{"compound": "rhombohedral InTi3S6", "space_group": "R-3, rhombohedral", "method": "PBEsol", "remark": "without LO-TO splitting", "maximum zone-center phonon frequency (no LO-TO splitting) [1/cm]": 414}
{"compound": "orthorhombic GaCo5Mn6", "space_group": "Cmmm, orthorhombic", "method": "PBEsol", "remark": "without LO-TO splitting", "maximum zone-center phonon frequency (no LO-TO splitting) [1/cm]": 319}
{"compound": "hexagonal Al2Pd4YCa", "space_group": "P-6m2, hexagonal", "method": "PBEsol", "remark": "without LO-TO splitting", "maximum zone-center phonon frequency (no LO-TO splitting) [1/cm]": 295}
{"compound": "monoclinic Ni3Pt5Co2", "space_group": "C2/m, monoclinic", "method": "r²SCAN", "remark": "without LO-TO splitting", "maximum zone-center phonon frequency (no LO-TO splitting) [1/cm]": 239}
{"compound": "rhombohedral ZnCuPt2Sc4", "space_group": "R-3m, rhombohedral", "method": "PBEsol", "remark": "without LO-TO splitting", "maximum zone-center phonon frequency (no LO-TO splitting) [1/cm]": 247}
{"compound": "Pd2Cu2InSn", "space_group": "I4mm", "method": "PBEsol", "remark": "without LO-TO splitting", "maximum zone-center phonon frequency (no LO-TO splitting) [1/cm]": 207}
{"compound": "orthorhombic CdAg2SiS2Se2", "space_group": "Fmm2, orthorhombic", "method": "PBEsol", "remark": "without LO-TO splitting", "maximum zone-center phonon frequency (no LO-TO splitting) [1/cm]": 459}
{"compound": "trigonal InAg3Mg2", "space_group": "P-3m1, trigonal", "method": "PBEsol", "remark": "without LO-TO splitting", "maximum zone-center phonon frequency (no LO-TO splitting) [1/cm]": 234}
{"compound": "orthorhombic ZnSn2O3", "space_group": "Pmn2_1, orthorhombic", "method": "MACE-MPA-0+D3(BJ) (machine-learned potential)", "remark": "without LO-TO splitting", "maximum zone-center phonon frequency (no LO-TO splitting) [1/cm]": 564}
{"compound": "Ti3VC2N2", "space_group": "C2/m", "method": "PET-OMat-S (machine-learned potential)", "remark": "without LO-TO splitting", "maximum zone-center phonon frequency (no LO-TO splitting) [1/cm]": 697}
{"compound": "orthorhombic BaRbBr3", "space_group": "Pmmn, orthorhombic", "method": "PBEsol+D3(BJ)", "remark": "without LO-TO splitting", "maximum zone-center phonon frequency (no LO-TO splitting) [1/cm]": 152}
{"compound": "Cu2InAlS4", "space_group": "I-42m", "method": "PBEsol", "remark": "without LO-TO splitting", "maximum zone-center phonon frequency (no LO-TO splitting) [1/cm]": 448}
{"compound": "Pt3Ag2", "space_group": "I4/mmm", "method": "PBEsol", "remark": "without LO-TO splitting", "maximum zone-center phonon frequency (no LO-TO splitting) [1/cm]": 183}
{"compound": "rhombohedral Co3Rh2Ru2", "space_group": "R3m, rhombohedral", "method": "PBEsol", "remark": "without LO-TO splitting", "maximum zone-center phonon frequency (no LO-TO splitting) [1/cm]": 281}
{"compound": "tetragonal SrRbCl2Br", "space_group": "P4/mbm, tetragonal", "method": "PET-OMAD-S (machine-learned potential)", "remark": "without LO-TO splitting", "maximum zone-center phonon frequency (no LO-TO splitting) [1/cm]": 233}
{"compound": "tetragonal PdCoCaGe2", "space_group": "I-4m2, tetragonal", "method": "PBEsol", "remark": "without LO-TO splitting", "maximum zone-center phonon frequency (no LO-TO splitting) [1/cm]": 262}